Computed values

W4Tc [I4/m], (110) surface | DFT (r2SCAN) | E_surf 3.61 J/m²
Sr₈Ru₄WTeO₂₄(101̄) slab [P2/m, no. 10] | DFT (r2SCAN) (remark: perhaps lowered by a distortion) | E_surf 0.91 J/m²
V₈WGe(101) slab [P2/m, no. 10] | DFT (r2SCAN) | E_surf 2.72 J/m²
YFeSi2 [Cmcm], (170) surface, no spin | DFT-PBEsol | E_surf 1.71 J/m²
ZnAl₂Se₄(100) slab [I4̄, no. 82] | DFT (r2SCAN) | E_surf 0.56 J/m²
Ba₂Fe₃PdAs₄(110) slab [Ibam, no. 72] | DFT (r2SCAN) | E_surf 0.82 J/m²
ZrGeO4 [I41/a], (001) surface | DFT (r2SCAN) | E_surf 1.14 J/m²
CaMgPb [Pnma], (013) surface | DFT (r2SCAN) | E_surf 0.72 J/m²
Zr₃N(202̄1) slab [P6₃22, no. 182] | DFT (r2SCAN) | E_surf 2.08 J/m²
FeSi-type PtGa(100) slab | DFT (r2SCAN) | E_surf 1.15 J/m²
Hg₃AuSi₂OF₁₃(1̄11) slab [P1, no. 1] | DFT (r2SCAN) | E_surf 0.23 J/m²
Be₃SiB₂(111) slab [I4̄2d, no. 122] | DFT (r2SCAN) (remark: may be polar) | E_surf 1.76 J/m²